ordered Cd0.6Hg0.4S0.4Te0.6(010) surface (Cm), 8.8 Å slab; r²SCAN; surface energy 0.22 J/m2
Ag2SbTe2Se (Cmc21), (110) surface, 12.4 Å film; r²SCAN; surface energy 0.21 J/m2
SrAuIn (Pnma), (010) surface, 4.7 Å film; r²SCAN; surface energy 0.73 J/m2
Co2Zr3Mg(101) surface (P4/mmm), 8.8 Å slab; PET-OMat-S (machine-learned potential); surface energy 1.42 J/m2
La5PtZn4 (P4/mmm), (110) surface, 5.2 Å film; HSE06 (remark: doubtful: it includes the strain energy of another functional's geometry); surface energy 0.85 J/m2
SnPtMg2(0001) surface (P63/mmc), 16.9 Å slab; PBEsol; surface energy 0.98 J/m2
Ga2CuPd3(010) surface (Ibam), 19.7 Å slab; PBEsol; surface energy 1.25 J/m2
Zn2HgO3(010) surface (Fdd2), 5.1 Å slab; r2SCAN+SOC (remark: doubtful: it includes the strain energy of another functional's geometry); surface energy 0.63 J/m2